At the r2SCAN+rVV10 level, a Cl atom (in a molecule with no bond to the surface; bonded to Hf; one of 2 alike) of intact adsorbed HfCp2Cl2 on α-cristobalite SiO₂ (101) with silanol number α_OH = 4.9 nm⁻² (single silanols) (coverage 0.61 per nm²) shows a bond distance R(Cl–Hf) of 2.39 Å and a Δz above the uppermost heavy atom of the adsorbate-free surface of 5.0 Å.